First-principles data

Calculations on a gain peak (mostly the rock of CH3 bonded to N) in the infrared difference spectrum (after less before, reacting groups only, field normal to the surface, 20 cm-1 line width) of the step O-H* + HfCp(NMe2)3 → O-Hf(NMe2)3* + CpH on Q³ α-cristobalite SiO2(101) surface (4.9 SiOH nm⁻²) (A_cell = 1.6 nm²) with r2SCAN+rVV10 (remark: such values missed their lab check in r2SCAN+rVV10; the product may have lower forms) yield a ν̃_harm of 1279 cm^-1.